SnPt2S4Se2 in P3m1, -1.5% uniaxial strain along [1-100] by r2SCAN+D3(BJ) → volume 20.9 Å³/atom
triclinic NaLiCdSnS$_{3}$Se in P1, triclinic by PBEsol → bulk modulus 36 GPa
orthorhombic CaHg$_{2}$ in Imma, orthorhombic by SG4 → density of states within about 0.2 eV of the Fermi level 0.477 states/eV per atom
orthorhombic BaPb$_{3}$S$_{4}$ in Cmmm, orthorhombic, -1.6% uniaxial strain parallel to [010] by PBEsol (remark: doubtful) → mean electronic relative permittivity 12.24, long-wavelength refractive index (mean over directions) 3.498
Na3SH in Pm-3m by LDA → bulk modulus 36 GPa
MoCuNi2 in I4/mmm by r2SCAN → phonon-limited resistivity at 300 K 50.9 μΩ cm
Ni4Al3In5 in P-43m by HSE06 → energy of formation -0.25 eV/atom
Fe3PdC in Pm-3m by r2SCAN → density 8.210 g/cm³, mean distance to the nearest neighbour 2.094 Å, lattice constant a 3.867 Å, mean distance from the C site to its 6 nearest neighbours 1.934 Å
orthorhombic TaWV$_{2}$S$_{8}$ in Pmm2, orthorhombic, (010) in-plane biaxial strain of +2.4% by HSE06+D3(BJ) → net moment 0.23 μB/atom
tetragonal CdSnO$_{2}$ in I$\bar{4}$2d, tetragonal, using the CdZnO$_{2}$ cell parameters by MACE-MPA-0 (machine-learned potential) (remark: without LO-TO splitting) → top optical phonon 489 cm-1
HfNb2Ru3 in P4/mmm by BEEF-vdW → computed band gap 0.00 eV
trigonal Ca$_{2}$Ag$_{3}$ in P$\bar{3}$m1, trigonal by WC → density of states within about 0.2 eV of the Fermi level 0.525 states/eV per atom
K2TeCl4 in I4/mmm by PBE0 → volume 32.7 Å³/atom
rhombohedral MoBr$_{3}$ in R$\bar{3}$c, rhombohedral by PBE0 (remark: not the ground state) → lowest optical phonon at the zone centre (negative if imaginary) 65.43 cm⁻¹
monoclinic Mg$_{2}$PbSeS$_{2}$ in C2/m, monoclinic by PBE0+SOC → energy of mixing from Mg2PbS3 and Mg2PbSe3 in the P-3m1 structure 4.927 meV/atom
RbMg3ZnPAs2 in Pmm2 by vdW-DF3-opt1 → volume 23.6 Å³/atom